DFT results

Task: estimate the DFT (r2SCAN) result for the Al-doped Σ5 (310)[001] symmetric tilt grain boundary in bcc Mo (substituting for Mo, 1.27 solute atoms per nm²).
Answer: nearest-neighbour Al–Mo spacing (minimum) 2.58 angstrom, Al solute Bader net charge 1.11 e and expansion normal to the boundary relative to the clean boundary 0.00 angstrom